Computed values

According to r2SCAN+rVV10, monoclinic V2F5 (space group C2/c, #15) has a ΔH_f of -3.2 eV/atom. According to r2SCAN+rVV10, monoclinic Cr2CClF (space group P2/m, #10) has a ΔH_f of -1.3 eV/atom. According to PBE, quaternary Heusler CoFeMnGe has a ΔH_f of -0.2 eV/atom. According to r2SCAN, tetragonal Ni2Ce3Ge2N3 (space group I4/mmm, #139) has a ΔH_f of -1.1 eV/atom. According to PBE, NaBaAu (space group P-62m) has a ΔH_f of -0.5 eV/atom. According to r2SCAN+U, monoclinic FeLiPO5 (space group C2/m, #12) has a ΔH_f of -1.9 eV/atom. At the HSE06 level, KHAs2O6 (space group C2) shows a ΔH_f of -1.3 eV/atom. At the r2SCAN+U level, tetragonal Li2Co2S3O12 (space group I-4, #82) shows a ΔH_f of -1.7 eV/atom. According to r2SCAN, LuMnV2O6 (space group Pmc21) has a ΔH_f of -2.8 eV/atom. At the PBE level, ZrCo2Si4 (space group Cmcm) shows a ΔH_f of -0.6 eV/atom. At the r2SCAN level, orthorhombic MoTa3B2 (space group Amm2, #38) shows a ΔH_f of -0.7 eV/atom. According to r2SCAN+U, tetragonal V2LaRbO6 (space group P4/mmm, #123) has a ΔH_f of -2.8 eV/atom.